First-principles data

| compound | space group | case | functional | remark | result |
|---|---|---|---|---|---|
| rhombohedral Al4C3 | R-3m | Na substituting for Al (1-fold site), 2.78% Na | DFT-r2SCAN | doubtful: the moment doesn't fit the electron count, so bands are partly filled on this k-mesh | total magnetic moment per cell 1.777 μ_B; maximum local spin moment 0.464 μ_B |
| BiAlO3 | P4mm | Ge substituting for Bi, 1 in 8 | DFT-r2SCAN | - | total magnetic moment per cell 1 μ_B; maximum local spin moment 0.216 μ_B |
| wurtzite zinc monoselenide | - | chromium atom occupying a zinc lattice site, substituted fraction x = 1/18 | r2SCAN+rVV10 | - | total magnetic moment per cell 4 μ_B; maximum local spin moment 3.608 μ_B |
| Zn2GeO4 (zinc orthogermanate) | No. 141 | boron atom occupying a germanium lattice site, substituted fraction x = 1/4 | vdW-DF2 | doubtful | total magnetic moment per cell 0.991 μ_B |
| KMnCl3 (potassium manganese trichloride) | No. 11 | neutral native manganese interstitial, 30 atoms/cell | DFT-PBEsol | not the ground state | total magnetic moment per cell 33 μ_B; maximum local spin moment 4.289 μ_B |
| RbKAuBi | No. 40 | tellurium atom occupying a bismuth lattice site, substituted fraction x = 1/8 | DFT-r2SCAN | doubtful | total magnetic moment per cell 0.499 μ_B; maximum local spin moment 0.040 μ_B |
| BN | F-43m | Hg substituting for B, 1 in 27 | PBEsol+D3(BJ) | doubtful | total magnetic moment per cell 0.498 μ_B; maximum local spin moment 0.073 μ_B |
| In7AlP2Sb6 | No. 6 | titanium atom occupying an indium lattice site (site 3 of 7), substituted fraction x = 1/14 | AM05 | - | total magnetic moment per cell 0.926 μ_B; maximum local spin moment 0.953 μ_B |
| Pb5SnS3Se3 | P3m1 | N substituting for S (site 1 of 3), 1 in 9 | DFT-HSE06 | doubtful | total magnetic moment per cell 0.500 μ_B; maximum local spin moment 0.032 μ_B |
| Rb2LiCoCl6 | No. 164 | neutral interstitial hydrogen, 30 atoms/cell | r2SCAN+rVV10 | - | total magnetic moment per cell 11 μ_B; maximum local spin moment 2.890 μ_B |
| CsRbAgSb | No. 11 | neutral rubidium-site vacancy, 32 atoms/cell | DFT-PBEsol | - | total magnetic moment per cell 0.966 μ_B; maximum local spin moment 0.079 μ_B |
| Li2O (dilithium oxide) | No. 225 | nickel atom occupying a lithium lattice site, substituted fraction x = 1/32 | DFT-r2SCAN | - | total magnetic moment per cell 1 μ_B; maximum local spin moment 0.920 μ_B |
| NaMnBi | No. 129 | germanium atom occupying a bismuth lattice site, substituted fraction x = 1/8 | AM05+U | doubtful | total magnetic moment per cell 0.061 μ_B; maximum local spin moment 4.330 μ_B |
| In7GaSe8 | No. 156 | neutral indium-site vacancy (site 7 of 7), 48 atoms/cell | r2SCANh | doubtful | total magnetic moment per cell 0.500 μ_B; maximum local spin moment 0.035 μ_B |
| Ba3SiO | No. 74 | neutral silicon-site vacancy, 30 atoms/cell | r2SCAN+rVV10 | - | total magnetic moment per cell 1.926 μ_B; maximum local spin moment 0.087 μ_B |
| Cd4Al6O12Te | No. 217 | mercury atom occupying an aluminum lattice site, substituted fraction x = 1/12 | DFT-PBEsol | - | total magnetic moment per cell 1 μ_B; maximum local spin moment 0.211 μ_B |
| 4H-carborundum | - | silver atom occupying a silicon lattice site (site 1 of 2), 6.25% Ag substitution | MS2 | doubtful | total magnetic moment per cell 1.058 μ_B |
| γ-indium(II) selenide | - | niobium atom occupying an indium lattice site (site 2 of 2), substituted fraction x = 1/14 | DFT (LDA) | - | total magnetic moment per cell 2 μ_B; maximum local spin moment 1.301 μ_B |
| VSnS2Se2 | No. 8 | iodine atom occupying a selenium lattice site (next to 1 Sn and 2 V), substituted fraction x = 1/12 | HSEsol | - | total magnetic moment per cell 7 μ_B; maximum local spin moment 1.673 μ_B |
| W3MoS7Te | P3m1 | Cl substituting for S (site 2 of 7), 1 in 28 | DFT (LDA) | doubtful | total magnetic moment per cell 0.008 μ_B; maximum local spin moment 0.002 μ_B |
| NaBaCoH6 | No. 216 | yttrium atom occupying a barium lattice site, substituted fraction x = 1/4 | r2SCAN+rVV10 | doubtful: the moment doesn't fit the electron count, so bands are partly filled on this k-mesh | total magnetic moment per cell 0.556 μ_B; maximum local spin moment 0.097 μ_B |
| Ga2Al3BN6 | No. 146 | neutral boron-site vacancy, 48 atoms/cell | MVS | - | total magnetic moment per cell 3.001 μ_B; maximum local spin moment 0.495 μ_B |
| ZnSnSb2 | I-42d | Pb substituting for Zn, 1 in 10 | TPSSh | doubtful | total magnetic moment per cell 0.000 μ_B |
| wolframite-type scandium orthotantalate | - | lutetium atom occupying a tantalum lattice site, 12.5% Lu substitution | WC | - | total magnetic moment per cell 2 μ_B; maximum local spin moment 0.577 μ_B |
| SrCaPI | No. 160 | yttrium atom occupying a calcium lattice site, substituted fraction x = 1/7 | DFT-HSE06 | doubtful | total magnetic moment per cell 0.250 μ_B; maximum local spin moment 0.038 μ_B |
| Al7P2As3Sb2 | No. 160 | silicon atom occupying a phosphorus lattice site (site 2 of 2), substituted fraction x = 1/8 | optPBE-vdW | doubtful: the moment doesn't fit the electron count, so bands are partly filled on this k-mesh | total magnetic moment per cell 0.550 μ_B; maximum local spin moment 0.039 μ_B |
| MoNCl3 (molybdenum(VI) nitride trichloride) | No. 2 | neutral nitrogen-site vacancy (site 2 of 2), 40 atoms/cell | DFT-r2SCAN | - | total magnetic moment per cell 3 μ_B |
| ε-molybdic anhydride | - | iron atom occupying a molybdenum lattice site, substituted fraction x = 1/8 | DFT-r2SCAN | - | total magnetic moment per cell 4 μ_B; maximum local spin moment 3.873 μ_B |
| Mg2Co2Ge | No. 12 | zinc atom occupying a germanium lattice site, substituted fraction x = 1/6 | DFT (LDA) | doubtful | total magnetic moment per cell 0.000 μ_B; maximum local spin moment 0.000 μ_B |
| AgAlS2 (silver thioaluminate) | No. 156 | bismuth atom occupying a sulfur lattice site (4-fold site), 5.56% Bi substitution | PBE0 | doubtful | total magnetic moment per cell 1 μ_B |
| BaMgBiF | No. 129 | silver atom occupying a magnesium lattice site, substituted fraction x = 1/8 | DFT-PBEsol | doubtful | total magnetic moment per cell 0.997 μ_B |
| B2 TiCo | Pm-3m | - | DFT-PBEsol | - | total magnetic moment per cell 11.5 μ_B; maximum local spin moment 0.768 μ_B |